At the LDA level, Ni7V (P-6m2) shows a ΔE_f of -0.12 eV atom⁻¹.